Computed values

At the DFT-r2SCAN level, a (001)-cut slab of Ca4Sn2N (~7 Å thick, indexed on the ordered crystal's axes, outermost Ca replaced by Sr) shows a density of states N(E) averaged over approximately E_F ± 0.2 eV of 0.866 states/eV per atom.

At the r²SCAN+SOC level, Ti2Ga(001) (Cmcm) (11.3 Å thick layer) shows a density of states N(E) averaged over approximately E_F ± 0.2 eV of 1.225 states/eV per atom.